Computed values

Ba3La2Sb2Se3 (R3m)
functional: HSE06 hybrid DFT
magnetic moment: 0.00 μB/atom

(SCl3)(SO3Cl) (P3)
functional: r2SCAN+D4
magnetic moment: 0.00 μB/atom

K2Pd3S4 (potassium palladium sulfide) (Fmmm)
functional: r2SCAN+rVV10
atomic volume: 22.8 Å^3/atom

NaPt2AlO6 (sodium platinum aluminum oxide) (Cmcm)
functional: r2SCAN+rVV10
B_0: 72 GPa